BaCaMgP₂ (Cmc2₁, #36) was studied in r²SCAN and r²SCAN+rVV10, where its refractive index for polarisation parallel to the a-axis equals 2.737, its refractive index nb (E ∥ b) equals 2.755 and its refractive index for light polarized along the c axis equals 2.720.
Co(IO₃)₂ (P2₁, #4) was studied in DFT-r2SCAN, where its cv at 298 K equals 0.429 J/g·K.